crystal, space group, theory, minimum phonon frequency over cell-doubling q-points with a machine-learned interatomic potential (negative values denote imaginary frequencies) [cm-1], "frequency of the most unstable phonon mode with a machine-learned interatomic potential (negative, or 0 if all modes are stable) [cm-1]"
SnBaNa₂S₄, I4̄2m, "a learned potential, harmonic, on a structure that the potential relaxed and DFT didn't", -29, -29